[HSE06 hybrid DFT] Mg2AlIn3S8 (space group R-3m) (remark: doubtful: it includes the strain energy of another functional's geometry): MgIn2S4–MgAl2S4 mixing energy (Fd-3m endmembers as reference) = 14.19 meV atom⁻¹